DFT results

compound; symmetry; system; functional; tin isomer shift referenced to SnO₂ or CaSnO₃ [mm/s]; tin quadrupole splitting Δ [mm/s]; electric field gradient (EFG) Vzz at tin nuclei [×10²¹ V/m²]; asymmetry parameter of the electric field gradient at Sn
SnWF5; C2/c; 119Sn Mössbauer spectrum; DFT-r2SCAN; 3.98; 1.33; -15.0; 0.65
Y3MgRhIr2Sn2; Amm2; 119Sn Mössbauer spectrum; DFT-r2SCAN; 1.66; -0.34; 4.06; 0.08
monoclinic barium iron tin oxide (Ba₃Fe₁₀SnO₂₀); C2/m, monoclinic; recoil-free γ-ray resonance absorption by tin-119; DFT-r2SCAN; 0.20; 0.82; -9.93; 0.04
YNi2Sn2; C2/m; 119Sn Mössbauer spectrum; DFT-r2SCAN; 1.71; -1.60; 17.4; 0.83
tetragonal intermetallic La₂RhIn₆Sn₂; P4/mmm, tetragonal; recoil-free γ-ray resonance absorption by tin-119; DFT-r2SCAN; 2.27; -1.49; 18.0; 0.00
trigonal rubidium scandium tin chloride (RbScSnCl₆); P312, trigonal; recoil-free γ-ray resonance absorption by tin-119; r2SCAN+rVV10; 4.35; -0.18; 2.17; 0.00
triclinic CdSnGeAsP; P1, triclinic; recoil-free γ-ray resonance absorption by tin-119; DFT-r2SCAN; 2.20; 1.27; -15.2; 0.22
tetragonal scandium titanium tin nitride (Sc₂Ti₂Sn₂N); I4/mmm, tetragonal; recoil-free γ-ray resonance absorption by tin-119; DFT-r2SCAN; 1.80; 0.18; -2.23; 0.09
tetragonal NiSn₂Te₂F₂; P-4m2, tetragonal; recoil-free γ-ray resonance absorption by tin-119; DFT-r2SCAN; 3.99; -0.57; 6.66; 0.44
rhombohedral Sn₃GeTe₄; R3m, rhombohedral; recoil-free γ-ray resonance absorption by tin-119; r2SCAN+rVV10; 3.46; 0.08; -0.96; 0.42
monoclinic intermetallic La₃Ni₄Sn₂; C2/m, monoclinic; recoil-free γ-ray resonance absorption by tin-119; DFT-r2SCAN; 1.57; 0.07; -0.82; 0.61
triclinic intermetallic Ga₄Al₂Sn; P-1, triclinic; recoil-free γ-ray resonance absorption by tin-119; DFT-r2SCAN; 2.82; -0.89; 10.2; 0.54